| compound | space group | theory | bulk modulus B_0 [GPa] |
|---|---|---|---|
| monoclinic In6SbAs4P | Cm | GFN1-xTB (tight binding) | 47 |
| trigonal Hf3CN2 | P-3m1 | GGA-PBE | 252 |
| Na2GeS3 | Cmc21 | MACE-MPA-0 (machine-learned potential) | 28 |
| tetragonal Ba2TiRuO6 | P4/mmm | SevenNet-0 (machine-learned potential) | 150 |